Calculated properties

1. film of YGa₂ on Ge (110): r2SCAN interface energy per unit area 0.32 J/m^2
2. film of ScRh on CdS (10-10): r2SCAN interface energy per unit area -0.48 J/m^2
3. film of AuIn₂ on 3C-SiC (110): r2SCAN interface energy per unit area 2.26 J/m^2
4. TaB2 on c-BN(110): r2SCAN interface energy per unit area 3.20 J/m^2
5. film of HfNi₂Si₂ on H-terminated diamond (100): r2SCAN interface energy per unit area 2.16 J/m^2
6. film of ZrB₁₂ on β-Ga₂O₃ (-201): r2SCAN interface energy per unit area -1.08 J/m^2
7. film of YSi on β-Ga₂O₃ (001): r2SCAN interface energy per unit area -3.53 J/m^2
8. film of Ti₅Ge₃ on InP (100): r2SCAN interface energy per unit area 0.10 J/m^2
9. film of NiSb₂ on Ge (111): r2SCAN interface energy per unit area 0.79 J/m^2
10. film of TaSi₂ on Si (100), with segregated Pt: r2SCAN interface energy per unit area 1.18 J/m^2
11. film of YZn₃ on AlSb (110): r2SCAN interface energy per unit area 0.35 J/m^2
12. NiSi on Si(001), with segregated Er: r2SCAN interface energy per unit area 0.95 J/m^2
13. film of Cr on CdTe (001): r2SCAN interface energy per unit area 1.80 J/m^2
14. film of TiPdGe on ZnO (0001): r2SCAN interface energy per unit area -1.36 J/m^2
15. film of GdB₆ on AlGaSb₂ (110): r2SCAN interface energy per unit area 0.84 J/m^2
16. WRh3 on GaN(000-1): r2SCAN interface energy per unit area 1.35 J/m^2
17. TaRh3 on 3C-SiC(001): r2SCAN interface energy per unit area 1.55 J/m^2
18. film of Nb₅Sb₄ on Si (110): r2SCAN interface energy per unit area 0.73 J/m^2
19. film of Sc₃In on CdTe (001): r2SCAN interface energy per unit area -0.74 J/m^2
20. film of C₄₉-TiSi₂ on Si (100), with segregated Li: r2SCAN interface energy per unit area 1.36 J/m^2
21. film of Ti₄P₃ on Si (100): r2SCAN interface energy per unit area 1.25 J/m^2
22. ScNi on F-terminated diamond(111): r2SCAN interface energy per unit area -4.75 J/m^2
23. YZn3 on 6H-SiC(0001): r2SCAN interface energy per unit area 1.63 J/m^2
24. film of WSi₂ on Ga₂AsP (110): r2SCAN interface energy per unit area 1.90 J/m^2